an adlayer of CO on Al/Ni-terminated NiAl(110), 0.94 nm² cell by RPBE//rev-vdW-DF2 (remark: not checked against measurements; a forced packing, past saturation) → mean adsorption energy (per adsorbate, negative for favorable adsorption) at a surface density of 14.9 nm⁻² 0.03 eV, mean adsorption energy (per adsorbate, negative for favorable adsorption) at a surface density of 17.0 nm⁻² 0.35 eV
surface step H2O* + I* ⟶ HI* + OH* on Al3Ti(110) terminated by Al by harmonic transition-state theory on RPBE//rev-vdW-DF2 (remark: a lower minimum lies just before the saddle) → log10 of the site-normalized forward rate constant in s⁻¹ at unit coverages, 200 °C 5.4, log10 of the site-normalized forward rate constant in s⁻¹ at unit coverages, 300 °C 6.5, log10 of the site-normalized forward rate constant in s⁻¹ at unit coverages, 400 °C 7.3
InGaZnO4 in the amorphous phase, Ga atom (neighbours O at 1.82, 1.84, 1.86 and 1.87 Å; nearest metal Zn at 2.98 Å; 1.94 Å from the defect) at an O vacancy (charge +2; the missing O was bonded to 1 In and 2 Ga; nearest metals Ga at 1.9 Å, Ga at 2.2 Å, In at 2.3 Å, Zn at 2.8 Å and Zn at 2.9 Å) by HSE06 ΔSCF on r2SCAN geometries (remark: not checked against measurements; a learned potential made the glass; without the cell's charged background, about 0.2 eV higher per unit of positive charge) → Ga 2p binding energy relative to the average for gallium in the defect-free film 0.17 eV
4H-SiC (space group P63mc), Cd_Si defect, 4H polytype, hexagonal (h) Si site, charge -2, no free-carrier scattering, 1e20 defects/cm³, averaged over directions by r2SCAN + T-matrix and Boltzmann transport (remark: this method missed its lab check on dopants that give free carriers; the defect's scattering is probably a little low) → κ_L (300 K, boundary MFP 20 nm) 25.3 W/(m·K), κ_L (300 K, boundary MFP 100 nm) 53.8 W/(m·K), κ_L (300 K, boundary MFP 1000 nm) 86.2 W/(m·K)
the reaction Co(EtCp)2* → Co(cyclo[C(CHCH3)CHCHCHCH])(EtCp)* + H* on Si-terminated CoSi2(111) by harmonic transition-state theory on r2SCAN+rVV10//rev-vdW-DF2 (remark: the same calculation in rev-vdW-DF2 missed its lab check on barriers; the barrier may be too low, as DFT didn't follow the whole path) → log10 k_fwd (s⁻¹) at 200 °C 0.4, log10 k_fwd (s⁻¹) at 300 °C 2.6, log10 k_fwd (s⁻¹) at 400 °C 4.1, log10 of the reverse rate constant in s⁻¹ at 300 °C, per site at unit coverages 1.2, log10 of the reactive sticking probability at 300 °C -0.7
wurtzite-type ZnO containing 2.08 at.% substitutional sulfur on an anion basis, stress-free, Zn48O47S cell, single domain by r2SCAN+rVV10 (remark: not checked against measurements) → elastic stiffness constant C11 208 GPa, elastic stiffness constant C12 131 GPa, elastic stiffness constant C13 116 GPa, elastic stiffness constant C33 221 GPa, elastic stiffness constant C44 36 GPa
amorphous SiO2 surface with an OH density of 4.1 nm⁻², reaction [CHO2]* + Ru(tmm)(CO)3 → [CHO2]Ru(tmm)(CO)2* + CO (Ru(tmm)(CO)3 = tricarbonyl(trimethylenemethane)ruthenium) at a full inhibitor layer of HCOOH (bound by HCOOH + OH* → CHO2* + H2O; 4.1 per nm²), less one molecule per cell,, 1.45 nm² cell by HSE06-D3(BJ)//r2SCAN+rVV10 (remark: not checked against measurements; an unconfirmed saddle; one patch of a glass that a learned potential made; the slab has a lower form) → transition-state energy relative to the separated reactants 1.19 eV, activation barrier relative to the adsorbed state 1.78 eV
the Σ73 (661)[1-10] symmetric tilt grain boundary in fcc Cu by PBEsol (remark: not checked against measurements) → W_sep (work of separation) 3.18 J/m^2
free-standing single layer of 2H-WSe2 with one Se atom removed by dielectric-dependent range-separated hybrid r2SCAN → ground-state charge for electron chemical potential at midgap 0.00 e, most positive stable charge state 0.00 e, most negative stable charge state -1 e
zinc-blende GaAs, Pt_Ga defect, net spin 0 μB at charge -1 and 1 μB at charge -2 by r2SCAN (remark: the spin is unsure; a lower electronic state was found; other motions may carry the capture; such barriers missed their lab check, and real ones can be far lower) → Marcus-theory energy barrier to hole capture, initial charge -2 0.88 eV
amorphous In-Ga-Zn oxide (In:Ga:Zn = 1:2:1), Zn atom (bonded to 4 O at 1.93 to 2.04 Å), defect-free, quenched sample 1 by r2SCAN with semicore states (remark: such values missed their lab check; a learned potential made the glass) → ⁶⁷Zn C_Q 35.2 MHz
near-interface oxygen vacancy in a-Al2O3/a-InGa3Zn2O8, 0.3 Å into the amorphous InGa3Zn2O8 from interface 1, total charge 0, reaction: the O vacancy + H2 → 2 H on its cations by HISS (remark: one path at one site in one model; the products have a lower arrangement; not checked against measurements) → activation energy of the reverse reaction 0.96 eV, reaction energy ΔE_r (E_FS − E_IS) 0.58 eV
gaseous Zn(C2H5)(dmap), 10 Pa in 100 Pa of N2, dmap: 1-dimethylamino-2-propoxide by unimolecular rate theory on ωB97M-V//PBE0-D3(BJ) (remark: this method missed its lab check on main-group rates) → common logarithm of the total one-step unimolecular decomposition rate constant, in s⁻¹, at 100 °C -7.1, common logarithm of the total one-step unimolecular decomposition rate constant, in s⁻¹, at 200 °C -2.8, common logarithm of the total one-step unimolecular decomposition rate constant, in s⁻¹, at 300 °C 0.1, common logarithm of the total one-step unimolecular decomposition rate constant, in s⁻¹, at 400 °C 2.1, temperature at which the total single-step unimolecular decomposition rate constant reaches 0.01 s⁻¹ 225 °C
monoclinic Ga2O3, V_O defect, charge +1, spin 1/2, on the O site with 3 Ga at a mean 1.91 Å, about Cs symmetry, nucleus: O with 3 Ga at 1.85 to 1.90 Å, 3.47 Å from the atom with the most spin, mean of 2 alike by HSE06 (remark: this charge is never the stable one) → isotropic hyperfine interaction with the oxygen-17 nucleus -17.3 MHz, axial component of the ¹⁷O hyperfine tensor, (A∥ − A_iso)/2 -2.13 MHz, oxygen-17 quadrupole coupling constant (QCC) 7.02 MHz, η_Q 0.20, net unpaired spin inside the atomic Voronoi polyhedron 0.019 electrons, spin-up minus spin-down s occupation in the atom's PAW sphere 0.002 electrons
clean RuAl(110) surface, surface Ru atom (bonded to 6 Al and 4 Ru, and to 2 C of the adsorbate; 0.2 Å above the adsorbate-free surface's top heavy atom; one of 2 alike) beside intact adsorbed (benzene)(1,3-cyclohexadiene)ruthenium, coverage 1.00 per nm² by r2SCAN ΔSCF on r2SCAN+rVV10 geometries (remark: its lab check passed, but had no case like this; partly dissociated, with a bond stretched by over 18%; at best metastable, as a reacted form is lower) → Ru 3d5/2 core-level shift with respect to the substrate line 0.49 eV, Ru 3d5/2 initial-state shift vs. the substrate line 0.46 eV, final-state contribution to the Ru 3d5/2 core-level shift relative to the substrate peak 0.03 eV
free-standing (011) slab of polar orthorhombic (Pca21) HfO2 with 5 cation layers, polar axis c, bare by r2SCAN+rVV10 (remark: not checked against measurements; the k-mesh can miss a band edge) → ionisation energy E_I on the P+ side 4.66 eV, ionization energy (IE) at the face with negative polarization charge 6.21 eV, χ (P⁺ surface) 1.72 eV, electron affinity of the negative polar surface 3.27 eV, calculated band-gap energy (counting any surface states) 2.94 eV
gaseous HfCl2(NEt2), name: dichloro(diethylamido)hafnium by binary-encounter-Bethe (BEB) theory on Hartree-Fock orbitals with an ωB97M-V threshold (remark: not checked against measurements; Hartree-Fock's electronic state may differ from DFT's) → total ionisation cross section σ_ion for 8 eV electrons 0.207 Å², total ionisation cross section σ_ion for 10 eV electrons 0.577 Å², total ionisation cross section σ_ion for 12 eV electrons 1.10 Å², total ionisation cross section σ_ion for 15 eV electrons 3.22 Å², total ionisation cross section σ_ion for 20 eV electrons 8.36 Å², total ionisation cross section σ_ion for 30 eV electrons 15.5 Å²
sapphire (Al2O3), Cr_Al defect, net spin 3 μB at charge 0 and 4 μB at charge -1 by r2SCAN (remark: such energies were too low in their lab check) → classical (Franck-Condon) emission energy for radiative electron capture at charge 0 0.09 eV, optical ionization energy (vertical) for electron detrapping from charge -1 3.19 eV, classical (Franck-Condon) emission energy for radiative hole capture at charge -1 3.96 eV, Franck-Condon photoionization energy for hole release from charge 0 7.06 eV
6-atom Ru cluster on TiN(111), with a full layer of O in the places of the next N, and H on one O in three, lowest form found, unreacted with the surface by PBEsol (remark: the same calculation in r2SCAN+rVV10 missed its lab check; a larger cell may hold a lower, longer shape; rests on an intact structure that is metastable against reacting with the surface; an idealized termination) → E_b = [n E_adatom/slab − E_cluster/slab − (n − 1) E_slab]/n 2.03 eV, reaction energy for cluster(N) → cluster(N−1) + isolated adatom, all adsorbed 3.18 eV, ΔE per atom relative to bulk metal 2.95 eV, E_bind per atom, free-atom reference (positive = stable) 4.81 eV, E_frag (4 + 2 atoms, fragments adsorbed) 5.43 eV, E_frag (3 + 3 atoms, fragments adsorbed) 6.23 eV
the aqueous cleavage of the B-O bond of BF2-OSi(OH)3 (a cluster model of borosilicate glass) by HF2⁻, 3 further explicit waters, etchant at 1 mol/L, associative path by ωB97M-V/SMD//B3LYP-D4 (remark: this method missed its lab check; no saddle was found, so a constrained structure stands in for it) → free energy of TS1 (B–F formation with H transfer) relative to the isolated reactants at 25 °C 6.2 kJ mol⁻¹, Gibbs free energy ΔG at 25 °C of the second transition state, involving cleavage of the B–O bond and 2 hydrogen transfers, referenced to infinitely separated reactants 42.1 kJ mol⁻¹
otherwise Cl-covered Si(001)-2×1, reaction GeH3CH3(g) → GeH2CH3* + H* (dissociative adsorption) at the two atoms of one dimer (bare Si and bare Si), 2.36 nm² cell by transition-state theory on HSE06-D3(BJ)//r2SCAN+rVV10 with a ωB97M-V cluster correction (remark: r2SCAN+rVV10 missed its lab check on barriers) → lg(r/s⁻¹) per free surface site, gas → TS, 1 Torr, 600 °C 4.3, lg(r/s⁻¹) per free surface site, gas → TS, 1 Torr, 800 °C 3.9, lg(r/s⁻¹) per free surface site, gas → TS, 1 Torr, 1000 °C 3.6, log10 k (s⁻¹) for barrier crossing from the adsorbed state, 400 °C 10.0, log10 k (s⁻¹) for barrier crossing from the adsorbed state, 600 °C 10.6, log10 k (s⁻¹) for barrier crossing from the adsorbed state, 800 °C 11.0
a free-standing (-111) film of 8 cation layers cut from monoclinic (P21/c) Hf0.5Zr0.5O2, Hf and Zr in alternate planes, bare by r2SCAN on r2SCAN+rVV10 geometries (remark: not checked against measurements) → E_surf (mean of both faces) 1.20 J/m^2, relative energy ΔE referenced to monoclinic P21/c bulk 204.9 meV per cation, absolute difference in E_vac between the top and bottom surfaces 0.03 eV
gaseous Rh(NMe2), name: (dimethylamido)rhodium by binary-encounter-Bethe (BEB) theory on Hartree-Fock orbitals with an ωB97M-V threshold (remark: not checked against measurements; Hartree-Fock's electronic state may differ from DFT's) → total ionisation cross section σ_ion for 8 eV electrons 0.143 Å², total ionisation cross section σ_ion for 10 eV electrons 0.787 Å², total ionisation cross section σ_ion for 12 eV electrons 1.62 Å², total ionisation cross section σ_ion for 15 eV electrons 3.27 Å², total ionisation cross section σ_ion for 20 eV electrons 6.37 Å², total ionisation cross section σ_ion for 30 eV electrons 10.6 Å²
wurtzite-structure AlN containing 12.5 at.% indium and 12.5 at.% gadolinium relative to total cations, stress-free, one quasi-random Al36In6Gd6N48 cell, single domain by r2SCAN (remark: not checked against measurements) → e33 piezoelectric coefficient 1.53 C/m2, e31 piezoelectric coefficient -0.63 C/m2, e15 piezoelectric coefficient -0.39 C/m2, e31,f -1.21 C/m2